With PBEsol on HSE06 geometries, we obtain for the vacancy-B pair (V_{Ga}–B_{Ga}) in alpha-gallium mononitride (charge -1, spin 1, about C1 symmetry, nucleus: Ga with 4 N at 1.93 to 2.00 Å, 2.0 Å from the atom with the most spin) (remark: the isotropic part lacks core polarization) an isotropic hf interaction constant a of ⁶⁹Ga of -40.4 MHz and an axial hyperfine coupling constant b of ⁶⁹Ga (with A∥ = a + 2b) of 1.45 MHz. Calculations on NiP (nickel monophosphide) (#61) with rev-vdW-DF2 (remark: not checked against measurements) yield a ΔEf (from solid Ni and black phosphorus) of -0.46 eV atom⁻¹. With PBE0-D3(BJ)//ωB97X-D3(BJ), we obtain for the gas-phase dissociative ionization e⁻ + InMe2(CH2Ph) → InMe(CH2Ph)⁺ + CH3 + 2 e⁻ (remark: not checked against measurements) a 0 K thermochemical limit for the reaction of 8.29 eV. With DFT-r2SCAN, we obtain for the O-C pair (Oᵢ–Cᵢ) in c-elemental silicon (charge 0, Cs symmetry, local vibrational mode: the 5th highest of 5) a harmonic frequency of 532 cm-1 and an ω_harm (¹⁶O→¹⁸O at defect O) of 527 cm-1. With DFT-r2SCAN, we obtain for a Zn atom (bonded to 4 O; 3.36 Å from the defect) at an O vacancy holding one H (charge -1; as H on metal; the missing O was bonded to 1 Ga and 2 Zn; nearest metals Ga at 1.8 Å, Zn at 2.1 Å, In at 2.5 Å, Zn at 3.0 Å and Zn at 3.4 Å) in amorphous InGaZnO₄ (a-InGaZnO₄) (remark: not checked against measurements; a learned potential made the glass; metals trap two of the electrons, and in HSE06 such forms are almost never as stable as charge +1; includes a lasting rearrangement of the glass; without the cell's charged background, about 0.2 eV higher per unit of positive charge; with the core hole its sign may differ) an initial-state Zn 1s core-level shift (CLS) from the mean Zn binding energy in the defect-free film of 0.50 eV and an initial-state ΔBE(Zn 1s) vs. the same atom without the defect of 0.23 eV. With rev-vdW-DF2, we obtain for ZnO(101̄0)-supported Ru_2 (clean surface, wurtzite phase) (lowest-energy isomer identified, without surface reaction) (remark: the same calculation in r2SCAN+rVV10 missed its lab check; rests on an intact structure that is metastable against reacting with the surface) an average adatom–adatom binding energy per atom of the cluster, isolated-adatom reference (positive = attractive) of 1.48 eV, an E_detach (one atom to an isolated adatom) of 2.97 eV, a formation energy per metal atom (reference: bulk metal) of 3.30 eV and a per-atom atomisation energy of the adsorbed cluster into gas-phase atoms, leaving the clean slab of 3.86 eV. Calculations on a surface O atom (bonded to H and Al, and to Si of the adsorbate; 0.3 Å below the adsorbate-free surface's top heavy atom) beside intact adsorbed SiH2 on a-Al₂O₃ (7.2 OH/nm²) (surface coverage 0.90 nm⁻²) with HSE06 ΔSCF on r²SCAN+rVV10 geometries (remark: its lab check passed, but had no case like this; one small patch, and a learned potential made the glass; the surface is metastable, as it has a lower form; at best metastable, as a reacted form is lower; a bond of the surface opens) yield an O 1s binding energy (referenced to the vacuum level of the adsorbate-free surface, calibrated to one measured line) of 538.37 eV and an O 1s core-level shift with respect to the substrate line of 2.38 eV. Calculations on an O atom (bonded to 1 Ga and 3 Zn; 2.93 Å from the defect) at an O vacancy holding one H (charge -1; as H on metal; the missing O was bonded to 1 Ga and 3 Zn; nearest metals Ga at 1.8 Å, Zn at 1.9 Å, Zn at 2.2 Å, Zn at 2.6 Å and Zn at 3.3 Å) in amorphous In-Ga-Zn-O (In:Ga:Zn = 1:3:6) with DFT-r2SCAN (remark: such values missed their lab check; a learned potential made the glass; metals trap two of the electrons, and in HSE06 such forms are almost never as stable as charge +1) yield a ¹⁷O QCC (C_Q) of 4.90 MHz and an electric field gradient asymmetry parameter of 0.21. With PBE0-D3(BJ)//ωB97X-D3(BJ), we obtain for the gas-phase dissociative electron attachment e⁻ + SiF2(OSiMe3) → SiF(OSiMe3) + F⁻ (remark: not checked against measurements) a 0 K thermochemical limit for the reaction of 1.37 eV. With PBE0-D3(BJ)//ωB97X-D3(BJ), we obtain for the I⁻ + SbH₂⁺ ion-pair channel of gas-phase SbH₂I under electron impact (remark: not checked against measurements) a 0 K thermochemical limit for the reaction of 7.92 eV. Calculations on the reaction N-H* + LaCp3 → N-La(C5H5)2* + CpH (LaCp3 = tris(cyclopentadienyl)lanthanum) on amorphous Si₃N₄ with 4.3 NH₂ and 4.3 NH per 100 Å² of surface (cell footprint 1.16 nm², gas pressure set to 10 Pa) with transition-state theory on r²SCAN+rVV10 (remark: this method missed its lab check on sticking probabilities; crowded by its periodic images; its edge-sharing tetrahedra may be unusually reactive; one patch of a glass that a learned potential made; the slab has a lower form) yield an Arrhenius activation energy of the reaction from the adsorbed state at 250 °C of 0.89 eV, a log10 of the prefactor of the reaction from the adsorbed state in s⁻¹ at 250 °C of 13.3, a common logarithm of the forward reaction rate coefficient (per second, from the adsorbed state) at 250 °C of 4.7, a common logarithm of the rate coefficient for the reverse process (per second) at 250 °C of 10.3 and a log10 of the reaction probability at 250 °C of -0.4. Calculations on the reaction [C2H3O2]* + Ti(NMe2)4 → NMe2* + [C2H3O2]Ti(NMe2)3 (Ti(NMe2)4 = tetrakis(dimethylamido)titanium) at a full inhibitor layer of acetic acid (bound by AcOH + OH* → C2H3O2* + H2O; 3.4 per nm²) on amorphous SiO2 with 4.1 OH per nm² (1.45 nm² cell) with rev-vdW-DF2//r²SCAN+rVV10 (remark: not checked against measurements; one patch of a glass that a learned potential made; the separated products may be too high; the slab has a lower form) yield an energy of the separated products relative to the separated reactants of -0.61 eV. Calculations on P21/c ZrO₂ with 3.12% of the cations replaced by Mg and 3.12% by Mo (no applied stress, one SQS realization with cell contents Zr₃₀MgMoO₆₄) with DFT (LDA) (remark: not checked against measurements) yield an average ion-clamped dielectric constant ε∞ of 5.41. Calculations on ZrCl adsorbed on Si-terminated ZrSi2(021) (axes c < a < b) with r²SCAN+rVV10//rev-vdW-DF2 (remark: the same calculation in rev-vdW-DF2 missed its lab check) yield a ΔEf (vs. Zr(s), HCl(g), H₂(g)) of -2.97 eV. With DFT-r2SCAN, we obtain for the C54 TiSi2(001) / 4 atomic planes of hcp Ti(0001) / C54 TiSi2(001) junction (layers given bottom to top with 7, 19 and 7 surface cells, strained no more than 1.2%, close-packed directions each rotated from the preceding crystal's by 11° then 11°, cell chosen with a < b < c) (remark: an idealized interface; a lower structure may exist) an interlayer spacing (between the Ti and the upper TiSi2) of 2.15 Å, a shortest distance from Ti atoms in the titanium layer to Si atoms in the upper TiSi₂ of 2.49 Å and a shortest Ti-Ti distance (between the Ti and the upper TiSi2) of 2.62 Å. Calculations on the aqueous reaction H3PO4 + [Al(OH)3(NH2)]⁻ → NH3 + [P(O)(OH)2(OAl(OH)3)]⁻ (1 mol dm⁻³ in pure water, undissociated forms, no explicit solvent) with r²SCAN-D4/SMD//B3LYP-D4 (remark: checked against only a few measurements) yield a Gibbs free energy of reaction at 25 °C of -135.8 kJ mol⁻¹. With DFT-PBEsol, we obtain for a substitutional As impurity at the N site in BN (boron nitride) (#216) (charge-neutral) a d_As–B (4 nearest B) of 1.82 Å and an As–B bond-stretching stiffness for each of the 4 B atoms closest to As of 26.1 eV/Å². Calculations on an isolated pair of neutral Pd and Tl atoms (lowest electronic state found, relative to the separate atoms) with scalar-relativistic Hartree-Fock (remark: not checked against measurements; lacks spin-orbit coupling, which matters here) yield an interatomic potential energy U(r) at r = 1.8 Å of 9.862 eV, an interatomic potential energy U(r) at r = 2 Å of 3.435 eV, an interatomic potential energy U(r) at r = 2.2 Å of 0.778 eV and an interatomic potential energy U(r) at r = 2.4 Å of -0.232 eV. With HSE06-D3(BJ)//r²SCAN+rVV10, we obtain for the reaction Ga* + 3 F* + Hdmae(g) → Ga vacancy + GaF2(dmae)(g) + HF(g) (dmae = 2-dimethylaminoethoxide) at a top Ga atom (originally bonded to 3 F and 2 O) on fluorinated beta-Ga₂O₃(010), 11.6 F/nm² (simulation cell with a 1.37 nm² cross-section parallel to the surface) (remark: r2SCAN+rVV10 missed its lab check on which materials etch; the surface is metastable, as it has a lower form) a ΔE_rxn per atom removed (overall reaction) of 3.33 eV. Calculations on a Ga atom (neighbours O at 1.86, 1.87, 1.90, 1.94 and 2.22 Å; nearest metal Ga at 3.15 Å; 4.26 Å from the defect) at an O vacancy holding one H (charge 0; as H on metal; the missing O was bonded to 3 In; nearest metals In at 1.9 Å, In at 2.1 Å, Ga at 3.2 Å, In at 3.3 Å and In at 3.5 Å) in amorphous indium gallium oxide with an atomic In:Ga ratio of 1:1 with DFT-r2SCAN (remark: a learned potential made the glass; it may ionize in a larger cell; this form is never the stable one in HSE06) yield a s-channel spin population in the atom's projector augmented-wave sphere of 0.005 electrons, an on-site p spin magnetisation within the PAW radius of 0.005 electrons and a local d spin magnetization in the PAW sphere of 0.002 electrons. Calculations on P42/nmc-phase Hf₀.₇₅Zr₀.₂₅O₂ whose cation sites are 3.12% Ba and whose O sites are 1.56% vacant, the vacancies compensating the dopant (no applied stress, one SQS realization with cell contents Hf₂₃Zr₈BaO₆₃) with r²SCAN+rVV10 (remark: the tetragonal cell is distorted, and is tetragonal only on average) yield an ECN of O of 3.4 and a mean bond length around O of 2.146 Å. Calculations on the deposition of MoSi₂(s) from MoBr₄(g) and 2 Si₂H₆(g), releasing 2 SiBr₂(g) and 6 H₂(g) with r²SCAN+rVV10//rev-vdW-DF2 (remark: this method missed its lab check, putting depositions too far uphill) yield a reaction energy without zero-point or thermal corrections of -0.75 eV, a Gibbs free energy of reaction at 200 °C and 1 bar partial pressure of each gas of -3.60 eV, a Gibbs free energy of reaction at 300 °C and 1 bar partial pressure of each gas of -4.13 eV and a Gibbs free energy of reaction at 400 °C and 1 bar partial pressure of each gas of -4.66 eV. With transition-state theory with Eckart tunneling on r²SCAN-D4//ωB97X-D3(BJ), we obtain for the gas-phase reaction Hf(CH3)2Cp2 + Si(OH)(CH3)(OSiH3)2 → Hf(OSi(CH3)(OSiH3)2)(CH3)2Cp + CpH (second reactant: a molecular model of a silanol beside a methyl; surface modeled: a low-k organosilicate) (remark: not checked against measurements; part of the path wasn't followed, so the barrier may be higher) a log10 of the high-pressure-limit rate constant (cm³ molecule⁻¹ s⁻¹) at 100 °C of -22.7, a log10 of the high-pressure-limit rate constant (cm³ molecule⁻¹ s⁻¹) at 200 °C of -21.6, a log10 of the high-pressure-limit rate constant (cm³ molecule⁻¹ s⁻¹) at 300 °C of -20.9 and a log10 of the high-pressure-limit rate constant (cm³ molecule⁻¹ s⁻¹) at 400 °C of -20.3. Calculations on RuO(OH)/Ru(101̄1) with rev-vdW-DF2 yield a net Bader charge of the adsorbate of -0.87 e, a ΔΦ (after minus before adsorption) at one adsorbate per 0.93 nm² of -0.32 eV and a largest harmonic frequency of the adsorbed species of 3583 cm-1.